C40 VSi2 (P6222, hexagonal), +2.25% shear strain between [11-20] and [1-100] | SOGGA | theoretical band gap 0.00 eV [experimental value: unstrained VSi2 (P6222): band gap 0 eV (a metal, no gap)]
RbIr2As2 (I4/mmm, tetragonal) | optB88-vdW | density of states within about 0.4 eV of the Fermi level 0.327 states/eV per atom
CdHgSe2 (R3m, rhombohedral) | Stillinger-Weber (force field) (remark: without LO-TO splitting) | highest zone-center phonon frequency 254 cm⁻¹
Cs2CoS2F (P-3m1) | PBEsol | lowest optical phonon at the zone centre (negative if imaginary) 49.88 cm⁻¹
CsK4H5 (C2/m, monoclinic), -1% biaxial strain in the (001) plane | sX-LDA | theoretical smallest direct gap 3.278 eV
MgMn4Sn (F-43m, cubic) | PBEsol | Poisson's ratio (Hill average) 0.331 | longitudinal speed of sound in a polycrystal 6.077 km/s | transverse speed of sound in a polycrystal 3.054 km/s | elastic Debye temperature 434.1 K
PbSnSSe (P2/m, monoclinic), -1.6% biaxial strain in the (010) plane | HSE06 | energy relative to the unstrained cell 5.244 meV/atom | mean in-plane stress, positive in tension -2.028 GPa
MoPt2 (Immm, orthorhombic), +1.6% biaxial strain in the (100) plane, other dimensions held | r²SCAN | theoretical band gap 0.00 eV
CsI2 (C2/m, monoclinic), -1% biaxial strain in the (100) plane | r²SCAN | static dielectric constant 11.2
Cu5Ga (Cmmm, orthorhombic) | r²SCAN | lattice constant a 3.658 Å | lattice constant b 10.68 Å | lattice constant c 3.662 Å | density 8.994 g/cm³ | mean distance to the nearest neighbour 2.535 Å | shortest distance from Cu to its first shell of neighbours 2.516 Å
NbOsP (F-43m, cubic) | HSE12 | theoretical smallest direct gap 2.494 eV | shear modulus (Hill average) 92.89 GPa | Young's modulus (Hill average) 247.6 GPa | elastic constant C11 342.3 GPa | elastic constant C12 198.2 GPa | elastic constant C44 110.1 GPa
Ni2CuAgC8N8 (Amm2) | r2SCAN+D3(BJ) (remark: doubtful) | hole mass (harmonic mean over directions) 3.361 m_e
BaSr3Ca4Sn4 (Pm, monoclinic) | GLLB-SC | hole mass (harmonic mean over directions) 0.376 m_e
NaLi2BiI6 (R3, rhombohedral) | PET-OMat-S (machine-learned potential) | formation energy -1.03 eV per atom
Ti3AuN (Pm-3m, cubic) | PBEsol | net magnetic moment 0.12 μB per atom
Ba6S5Te (C2/m, monoclinic), +2.25% shear strain between [001] and [010] | HSE06 | theoretical smallest direct gap 2.936 eV